At the ωB97X-D3(BJ) level, gaseous ZnBr⁻ (singlet, anion of: zinc monobromide) shows a Hirshfeld charge on Zn of -0.33 e and a Hirshfeld charge on Br of -0.67 e.

According to ωB97X-D3(BJ), gaseous Zn(OiPr)⁻ (singlet, anion of: isopropoxozinc) has a Hirshfeld charge on Zn of -0.35 e and a Hirshfeld charge of the isopropoxy group of -0.66 e.

According to ωB97X-D3(BJ), gaseous ZnCl(OEt) (name: chloro(ethoxo)zinc) has a Hirshfeld charge on Zn of 0.59 e, a Hirshfeld charge on Cl of -0.30 e and a Hirshfeld charge on the ethoxy ligand of -0.30 e.

According to ωB97X-D3(BJ), gaseous ZnMe(iPr)⁺ (doublet, cation of: isopropyl(methyl)zinc) has a Hirshfeld charge on Zn of 0.62 e, a q_Hirshfeld(CH₃) of -0.01 e, a Hirshfeld (stockholder) charge of the propan-2-yl group of 0.39 e, a Hirshfeld ρ_s(Zn) of 0.12, a net Hirshfeld spin population (α − β) on Me of 0.15 and a Hirshfeld spin population on the isopropyl ligand of 0.73.

According to ωB97X-D3(BJ), gaseous ZnF(OH) (name: fluoro(hydroxo)zinc) has a Hirshfeld charge on Zn of 0.67 e, a Hirshfeld charge on F of -0.37 e and an OH group charge (Hirshfeld) of -0.29 e.

According to ωB97X-D3(BJ), gaseous ZnPh2 (name: diphenylzinc) has a Hirshfeld charge on Zn of 0.49 e and a Hirshfeld charge on each phenyl ligand of -0.25 e.

According to ωB97X-D3(BJ), gaseous ZnCl(NEt2) (name: chloro(diethylamido)zinc) has a Hirshfeld charge on Zn of 0.51 e, a Hirshfeld charge on Cl of -0.32 e and a NEt2 ligand charge (Hirshfeld) of -0.19 e.

According to ωB97X-D3(BJ), gaseous ZnCl(NiPr2) (name: chloro(diisopropylamido)zinc) has a Hirshfeld charge on Zn of 0.50 e, a Hirshfeld charge on Cl of -0.32 e and a Hirshfeld charge on the diisopropylamido ligand of -0.18 e.

According to ωB97X-D3(BJ), gaseous Zn(NHtBu)2⁺ (doublet, cation of: bis(tert-butylamido)zinc) has a Hirshfeld charge on Zn of 0.62 e, a least positive Hirshfeld charge on one tert-butylamido ligand of -0.04 e, a most positive Hirshfeld charge on one tert-butylamido ligand of 0.42 e, a Hirshfeld ρ_s(Zn) of 0.01, a lowest Hirshfeld spin population on one tert-butylamido ligand of 0.11 and a highest Hirshfeld spin population on one tert-butylamido ligand of 0.88.

According to ωB97X-D3(BJ), gaseous ZnF(NH2)⁺ (doublet, cation of: amidofluorozinc) has a Hirshfeld charge on Zn of 0.86 e, a Hirshfeld charge on F of -0.30 e, a Hirshfeld fragment charge of the amide (NH2) ligand of 0.43 e, a Hirshfeld ρ_s(Zn) of 0.04, a Hirshfeld ρ_s(F) of 0.00 and a Hirshfeld ρ_spin(NH2) of 0.95.

At the ωB97X-D3(BJ) level, gaseous Zn(SH)2⁻ (doublet, anion of: bis(sulfanyl)zinc) shows a Hirshfeld charge on Zn of -0.05 e, a Hirshfeld charge of each hydrosulphide ligand of -0.47 e, a Hirshfeld ρ_s(Zn) of 0.77 and a Hirshfeld spin population on each sulfanyl ligand of 0.10.

At the ωB97X-D3(BJ) level, gaseous ZnBr (name: zinc monobromide) shows a Hirshfeld charge on Zn of 0.31 e, a Hirshfeld charge on Br of -0.31 e, a Hirshfeld ρ_s(Zn) of 0.83 and a Hirshfeld ρ_s(Br) of 0.17.

At the ωB97X-D3(BJ) level, gaseous ZnH(OH) (name: hydrido(hydroxo)zinc) shows a Hirshfeld charge on Zn of 0.47 e, a Hirshfeld partial charge on the terminal hydrogen bound to the central zinc of -0.15 e and an OH group charge (Hirshfeld) of -0.33 e.

According to ωB97X-D3(BJ), gaseous ZnMe2(NCMe) (name: (acetonitrile)dimethylzinc) has a Hirshfeld charge on Zn of 0.43 e, a Hirshfeld charge q(CH3) of each methyl ligand of -0.28 e and a Hirshfeld charge on the acetonitrile ligand of 0.13 e.

According to ωB97X-D3(BJ), gaseous ZnH(tBu)⁻ (doublet, anion of: (tert-butyl)hydridozinc) (remark: the ion is at best metastable) has a Hirshfeld charge on Zn of -0.16 e, a Hirshfeld partial charge on the terminal hydrogen bound to the central zinc of -0.27 e, a Hirshfeld charge of the tBu ligand of -0.57 e, a Hirshfeld ρ_s(Zn) of 0.73, a Hirshfeld N_α − N_β for the terminal H on the central Zn of 0.07 and a Hirshfeld spin population on the tert-butyl ligand of 0.20.

At the ωB97X-D3(BJ) level, gaseous Zn(allyl) (name: (allyl)zinc) shows a Hirshfeld charge on Zn of 0.22 e, a net Hirshfeld charge on the allyl ligand of -0.22 e, a Hirshfeld ρ_s(Zn) of 0.69 and a Hirshfeld spin population on the allyl ligand of 0.31.

At the ωB97X-D3(BJ) level, gaseous ZnMe(OCH2CF3)⁺ (doublet, cation of: methyl(2,2,2-trifluoroethoxo)zinc) shows a Hirshfeld charge on Zn of 0.63 e, a q_Hirshfeld(CH₃) of -0.03 e, a Hirshfeld charge on the 2,2,2-trifluoroethoxo ligand of 0.40 e, a Hirshfeld ρ_s(Zn) of 0.02, a net Hirshfeld spin population (α − β) on Me of 0.00 and a Hirshfeld spin population on the 2,2,2-trifluoroethoxo ligand of 0.98.

At the ωB97X-D3(BJ) level, gaseous ZnCl2(SMe2)⁻ (doublet, anion of: dichloro(dimethyl sulfide)zinc) shows a Hirshfeld charge on Zn of 0.02 e, a min. signed Hirshfeld charge on one Cl atom of -0.50 e, a most positive chlorine Hirshfeld atomic charge of -0.47 e, a Hirshfeld charge on the dimethyl sulfide ligand of -0.04 e, a Hirshfeld ρ_s(Zn) of 0.76 and a lowest Hirshfeld spin population on a single Cl atom of 0.07.

At the ωB97X-D3(BJ) level, gaseous ZnEt(NMe2)⁺ (doublet, cation of: (dimethylamido)(ethyl)zinc) (remark: a structure keeps a stray imaginary mode) shows a Hirshfeld charge on Zn of 0.62 e, a Hirshfeld charge of the ethyl ligand of -0.06 e, a Hirshfeld (stockholder) charge on the dimethylamido moiety of 0.44 e, a Hirshfeld ρ_s(Zn) of 0.04, a Hirshfeld spin population summed over the atoms of the ethyl ligand of -0.01 and a Hirshfeld spin on the dimethylamide ligand of 0.97.

At the ωB97X-D3(BJ) level, gaseous ZnH(OiPr)⁻ (doublet, anion of: hydrido(isopropoxo)zinc) (remark: the ion is at best metastable) shows a Hirshfeld charge on Zn of -0.12 e, a Hirshfeld partial charge on the terminal hydrogen bound to the central zinc of -0.26 e, a Hirshfeld charge of the isopropoxy group of -0.62 e, a Hirshfeld ρ_s(Zn) of 0.75, a Hirshfeld N_α − N_β for the terminal H on the central Zn of 0.10 and a Hirshfeld spin population on the isopropoxide ligand of 0.15.

At the ωB97X-D3(BJ) level, gaseous Zn(tBu)2 (name: bis(tert-butyl)zinc) shows a Hirshfeld charge on Zn of 0.49 e and a Hirshfeld charge on each tert-butyl ligand of -0.24 e.

According to ωB97X-D3(BJ), gaseous ZnMe(tBu) (name: (tert-butyl)(methyl)zinc) has a Hirshfeld charge on Zn of 0.48 e, a q_Hirshfeld(CH₃) of -0.24 e and a Hirshfeld charge of the tBu ligand of -0.24 e.

At the ωB97X-D3(BJ) level, gaseous ZnMe(NiPr2) (name: (diisopropylamido)(methyl)zinc) shows a Hirshfeld charge on Zn of 0.47 e, a q_Hirshfeld(CH₃) of -0.23 e and a Hirshfeld charge on the diisopropylamido ligand of -0.24 e.

At the ωB97X-D3(BJ) level, gaseous ZnCl(dmae) (name: chloro(2-dimethylaminoethoxo)zinc) shows a Hirshfeld charge on Zn of 0.51 e, a Hirshfeld charge on Cl of -0.35 e and a Hirshfeld charge on the 2-dimethylaminoethoxo ligand of -0.15 e.